{"formula": "trigonal Al₃GaIn₂P₆", "sg": "P31m, trigonal", "xc": "GGA-PBE", "HV (empirical estimate) [GPa]": 6.126, "longitudinal wave speed cL in a polycrystal [km/s]": 6.054, "vt (polycrystal) [km/s]": 3.417, "Debye temperature from elastic constants [K]": 400.6}
{"formula": "cubic Al₄AsP₃", "sg": "P4̄3m, cubic", "xc": "r²SCAN", "HV (empirical estimate) [GPa]": 7.503, "longitudinal wave speed cL in a polycrystal [km/s]": 7.522, "vt (polycrystal) [km/s]": 4.284, "Debye temperature from elastic constants [K]": 512.7}
{"formula": "Al6As2PSb3", "sg": "Cm", "xc": "GGA-PBE", "HV (empirical estimate) [GPa]": 5.133, "longitudinal wave speed cL in a polycrystal [km/s]": 5.255, "vt (polycrystal) [km/s]": 3.017, "Debye temperature from elastic constants [K]": 335.8}
{"formula": "cubic GaB₃P₄", "sg": "P4̄3m, cubic", "xc": "GGA-PBEsol", "HV (empirical estimate) [GPa]": 16.98, "longitudinal wave speed cL in a polycrystal [km/s]": 9.120, "vt (polycrystal) [km/s]": 5.687, "Debye temperature from elastic constants [K]": 783.5}
{"formula": "cubic Ge₇C", "sg": "P4̄3m, cubic", "xc": "GFN1-xTB (tight binding)", "HV (empirical estimate) [GPa]": 5.510, "longitudinal wave speed cL in a polycrystal [km/s]": 5.107, "vt (polycrystal) [km/s]": 2.680, "Debye temperature from elastic constants [K]": 322.1}
{"formula": "trigonal SnGe₂Si₉", "sg": "P31m, trigonal", "xc": "r²SCAN", "HV (empirical estimate) [GPa]": 9.219, "longitudinal wave speed cL in a polycrystal [km/s]": 7.111, "vt (polycrystal) [km/s]": 4.292, "Debye temperature from elastic constants [K]": 507.5}
{"formula": "Al4As3P", "sg": "P-43m", "xc": "PBE+D3(BJ)", "HV (empirical estimate) [GPa]": 6.523, "longitudinal wave speed cL in a polycrystal [km/s]": 6.266, "vt (polycrystal) [km/s]": 3.565, "Debye temperature from elastic constants [K]": 419.8}
{"formula": "monoclinic Al₂AsP", "sg": "P2₁/m, monoclinic", "xc": "GGA-PBEsol", "HV (empirical estimate) [GPa]": 5.756, "longitudinal wave speed cL in a polycrystal [km/s]": 6.402, "vt (polycrystal) [km/s]": 3.584, "Debye temperature from elastic constants [K]": 421.6}